{"formula": "clean W(110)", "case": "reaction C4H9S* → C4H9* + S* at a full inhibitor layer of butanethiol (bound by BuSH → C4H9S* + ½ H2; 6.1 per nm²), 1.48 nm² of surface per supercell", "xc": "transition-state theory on rev-vdW-DF2//r2SCAN+rVV10", "remark": "r2SCAN+rVV10 missed its lab check on layers' densities and losses; the products may lie far above their lowest places; with estimated vibrations", "log10 of the reverse rate constant in s⁻¹ (250 °C)": 6.0}
{"formula": "TiN(111) with a full layer of O in the places of the next N, and H on one O in three, carrying the product of O-H* + WCl5 → O-WCl4* + HCl", "case": "H2 adsorbed, 0.93 nm² of surface per supercell", "xc": "rev-vdW-DF2//r2SCAN+rVV10", "remark": "not checked against measurements; the precursor's own reaction is doubtful", "molecular adsorption energy (negative if bound) [eV]": 0.07}
{"formula": "clean Cu(111)", "case": "reaction [C6H6N]* + RuCpEt(CO)2 → Et* + [C6H6N]Ru(C5H5)(CO)2 (RuCpEt(CO)2 = dicarbonyl(cyclopentadienyl)(ethyl)ruthenium) at a full inhibitor layer of aniline (bound by aniline → C6H6N* + ½ H2; 5.4 per nm²), less one molecule per cell,, supercell area 1.48 nm², p_gas = 10 Pa", "xc": "transition-state theory on r2SCAN+rVV10", "remark": "not checked against measurements; a lower path may exist; a surface atom is drawn up, over an unknown barrier; from a constrained structure, not a true saddle; the final products' energy is unknown; with estimated vibrations", "log10 of the net rate per site in s⁻¹, ignoring competing reactions (150 °C)": -48.5, "log10 of the net rate per site in s⁻¹, ignoring competing reactions (250 °C)": -39.6, "log10 of the net rate per site in s⁻¹, ignoring competing reactions (350 °C)": -33.5}
{"formula": "amorphous Al2O3 with 7.2 OH per nm²", "case": "reaction O-H* + AlMe2(OiPr) → O-AlMe2* + iPrOH (AlMe2(OiPr) = isopropoxodimethylaluminium) at a full inhibitor layer of (dimethylamino)trimethylsilane (bound by SiMe3(NMe2) + H* → SiC3H9* + C2H7N; 2.7 per nm²), 1.11 nm² cell, gas at 10 Pa", "xc": "transition-state theory on HSE06-D3(BJ)//r2SCAN+rVV10", "remark": "not checked against measurements; one patch of a glass that a learned potential made; the slab has a lower form; the top may be a constrained point on the way into the layer; with estimated vibrations", "log10 of the net rate per site in s⁻¹, ignoring competing reactions (150 °C)": -2.1, "log10 of the net rate per site in s⁻¹, ignoring competing reactions (250 °C)": -2.5, "log10 of the net rate per site in s⁻¹, ignoring competing reactions (350 °C)": -2.9}